Calculated properties

Si(100)-(2×1):H with H–Si–Si–H dimers, surface Si atom (bonded to 3 Si, and to O of the adsorbate; level with the adsorbate-free surface's top heavy atom) beside reacted acetone (turned into C3H7O (with H from the slab, on Si)), adsorbed at a surface density of 0.85 × 10¹⁴ per cm² by r2SCAN ΔSCF on r2SCAN+rVV10 geometries (remark: other products may be lower) -> Si 2p3/2 binding energy (referenced to the vacuum level of the adsorbate-free surface, calibrated to one measured line) 104.67 eV, Si 2p3/2 binding energy shift relative to the substrate peak 0.82 eV, Si 2p3/2 BE shift from the substrate line (initial-state part only) 0.45 eV, final-state term of ΔE_B(Si 2p3/2) relative to the substrate peak 0.37 eV